Calculated properties

Q: What does the Bethe-Salpeter equation (on r²SCAN's bands, from G0W0's gap) give for triclinic trifluorosilanol (Si(OH)F3) (space group #2) (gap: G0W0)?
A: The calculated photon energy of the first bright exciton (counted from G0W0's gap) is 10.97 eV.

Q: What does r²SCAN give for orthorhombic CdGe4Rb2 (space group #44)?
A: The electronic permittivity is 6.47.

Q: What does r²SCAN give for NaVMoO6 (space group P-1)?
A: The volume is 13 Å³ per atom.

Task: estimate the r²SCAN result for rhombohedral CaPd2Sr2 (space group #148).
Answer: magnetic moment 0.0 μB per atom

Task: estimate the r²SCAN+D4 result for LiICl4 (space group P4/n).
Answer: volume 26 Å³ per atom

Task: estimate the perturbation theory (r²SCAN) result for alpha-magnesium orthogermanate (temperature: 300, bands: hse06, carriers: electrons, doping: 19).
Answer: electronic permittivity, as AMSET was given it 3.0

Q: What does a calculation of effective masses (r²SCAN on HSE06's structure, without spin-orbit coupling) give for AgAuSe (space group Cmme)?
A: The mean hole mass is 0.39 mₑ, the density-of-states mass of the electrons is 0.29 mₑ, the electron mass in the lightest direction is 0.14 mₑ, the electron mass in the heaviest direction is 1.41 mₑ, the electrons' distance to the next band at their edge is 1.11 eV and the density-of-states mass of the holes is 0.48 mₑ.

Q: What does r²SCAN give for tetragonal BaKNb2O6 (space group #123)?
A: The magnetic moment is 0.0 μB per atom.

Q: What does r²SCAN give for C14 SrMg2 (space group P63/mmc)?
A: The magnetic moment is 0.0 μB per atom.

Q: What does r²SCAN give for orthorhombic LiORb (space group #62)?
A: The magnetic moment is 0.0 μB per atom.

Task: estimate the r²SCAN+rVV10 result for monoclinic NaP2SbSe6 (space group #4).
Answer: volume 26 Å³ per atom

Task: estimate the r²SCAN result for orthorhombic caesium niobate (CsNbO3) (space group #57).
Answer: formation energy -2.6 eV per atom